First-principles data

crystal	space group	theory	result
Au2MgY	Fm-3m	DFT-PBEsol	N(E) within ~0.2 eV of E_F 0.534 states/eV per atom; Fermi-surface average of v_F 7.262 10⁵ m/s; isotropic shear modulus μ (Hill approximation) 21.09 GPa; isotropic Young's modulus in the Voigt–Reuss–Hill (VRH) scheme 58.93 GPa; elastic stiffness coefficient c11 123.9 GPa; elastic stiffness coefficient c12 81.05 GPa
Ti2Ru	P-3m1	PBEsol+SOC	N(E) within ~0.2 eV of E_F 0.992 states/eV per atom; largest local magnetic moment (spin contribution) 0.796 μB; highest atom-resolved orbital moment m_L in absolute value 0.019 μB